## orthorhombic Ga2PdTm (#63)
r²SCAN results
states at the Fermi level per eV per atom of its element (Tm 5d): 0.60
states at the Fermi level per eV per atom of its element (Pd 4d): 0.16
states at the Fermi level per eV per atom of its element (Ga 4s): 0.027
states at the Fermi level per eV per atom of its element (Ga 4p): 0.26